DFT results

- ZnMoN₂ (P6₃mc, no. 186): HSE computed E_g 0.80 eV
- UAl₂₆B₅₄ (P6/mmm, no. 191): r²SCAN (remark: the magnetic order is undecided) maximum local magnetic moment 1.35 μ_B, saturation magnetisation μ_0M_s 0.03 T, modulus of the electron spin polarization P(E_F) 21 %